DFT results

NiLa₂O₄ in No. 138, (001) slab / r2SCAN / γ_surf: 1.14 J/m2
Al₄ZnNi in No. 141, (101) slab, ISPIN = 1 / r2SCAN / γ_surf: 1.53 J/m2
Sr3AlO4F in I4/mcm, (101) surface / r2SCAN (remark: may be polar) / γ_surf: 1.52 J/m2
SnTe₅ in No. 164, (011̄2) slab / r2SCAN+rVV10 / γ_surf: 0.32 J/m2
Nb6RuPd in Pm-3, (312) surface / r2SCAN / γ_surf: 2.62 J/m2
Ga₇Cd₁₆BiAg₈S₃₂ in No. 8, (100) slab / r2SCAN / γ_surf: 0.40 J/m2
BaGeTeO₆ in No. 188, (0001) slab / r2SCAN / γ_surf: 0.95 J/m2
TaErC₂ in No. 166, (101̄4) slab / r2SCAN / γ_surf: 1.44 J/m2
Sc₅Si₄ in No. 62, (100) slab / PBEsol / γ_surf: 1.47 J/m2
CdZn4Se5 in R3m, (11-23) surface / r2SCAN+rVV10 / γ_surf: 0.61 J/m2
Cu₂GeTe₂Se in No. 44, (010) slab / r2SCAN / γ_surf: 0.30 J/m2
Ca2Sn2As3P in C2, (021) surface / r2SCAN+rVV10 (remark: perhaps lowered by a distortion) / γ_surf: 0.66 J/m2